Computed values

We ran HSE06 on B on Mg's site next to Na on Mg's site in MgO in Fm-3m (charge +1, spin 1/2, about C1 symmetry, nucleus: Mg with 6 O at 2.02 to 2.12 Å, 2.11 Å from the atom with the most spin) (remark: the isotropic part lacks core polarization) and found that its principal ²⁵Mg hyperfine value (smallest in size) is 3.41 MHz, its principal ²⁵Mg hyperfine value (middle in size) is 5.82 MHz and its principal ²⁵Mg hyperfine value (largest in size) is 5.84 MHz.